- wurtzite InP, Mn at an interstitial site (Mnᵢ): r2SCAN+rVV10 volume that one added Mn atom takes up 19.0 Å³, change of the cell's net moment with one Mn atom added 3.62 μB